First-principles data

We ran HISS on a (110)-oriented film of Ti4MnIr (about 8 Å thick, with cobalt in place of the outermost iridium) and found that its workfunction is 4.22 eV.
We ran r2SCAN meta-GGA on Y substituting for Sc (next to 12 Al, 1 Hf and 3 Sc) in Sc3HfAl8 in R3m (1 in 12) and found that its density of states within about 0.4 eV of the Fermi energy is 0.450 states/eV per atom.
When a nanosheet of ZrSnS2Se2 in C2/m (3L) is calculated with r2SCAN-L, the computed smallest valence-to-conduction band gap at the same k-point is 0.966 eV.
When YCu4Al2 in I4/mmm is calculated with HISS, the computed band gap is 0.00 eV.
We ran mBEEF on the (110) face of RbSb2 in C2/m (slab thickness = 4.0 Å) and found that its workfunction is 3.44 eV.
We ran HSE06 hybrid DFT on Mg2La2ZnCdIn2 in P-4m2 (remark: doubtful: it includes the strain energy of another functional's geometry) and found that its ΔE_mix vs. F-43m MgLaZnIn and F-43m MgLaCdIn is -4.849 meV per atom.
When a neutral Hf vacancy (site 1 of 2) in TiHf2NbO8 in P1 (36-atom cell) is calculated with HISS, the total magnetization of the cell is 1 μ_B and the maximum site-projected spin moment is 0.659 μ_B.
We ran PBEsol+DMFT on a (001)-oriented film of PtCu4 (about 7 Å thick, with iron in place of the outermost copper) and found that its max. long-lived d moment (PM state) is 2.767 μ_B and its largest equal-time local magnetic moment of any d shell is 2.886 μ_B.
We ran DFT (PBEsol) on the (100) face of anti-ThCr2Si2-type Gd2BiO2 (slab thickness = 3.9 Å) and found that its magnetization M is 2.86 μB/atom.
We ran DFT-LDA on the (100) face of β-MoGe2 in I4/mmm (slab thickness = 9.9 Å) and found that its density of states within about 0.2 eV of the Fermi energy is 0.594 states/eV per atom.
We ran r2SCAN meta-GGA on the (11-20) face of La2ZnCrO6 in R-3 (slab thickness = 11.1 Å) and found that its maximum site-projected spin moment is 2.477 μ_B.
We ran GW (G0W0@HSE06) on Ag2CdGeS4 in Pmn21 and found that its computed max. energy gap near E_F is 1.903 eV and its computed ε(lowest unoccupied) − ε(highest occupied) is 1.903 eV. In the lab, Ag2CdGeS4 (orthorhombic, Pna2_1, Pna21) shows a band gap of 2.32 eV.
We ran rVV10 on a sheet of HfSn2S4Se2 in C2/m (1 layer) and found that its IP is 6.13 eV.
We ran HSE06 hybrid DFT on MnPt4Zn3 in Pmmm and found that its magnetization M is 0.60 μB/atom.
When Mg2Cd4Y3Ag3 in Imm2 is calculated with optB88-vdW (remark: doubtful: it includes the strain energy of another functional's geometry), the formation energy from the elements is -0.28 eV per atom.
We ran r2SCAN+D3(BJ)-ATM+SOC on TaSe2 in P-6m2 and found that its density of states within about 0.4 eV of the Fermi energy is 0.605 states/eV per atom.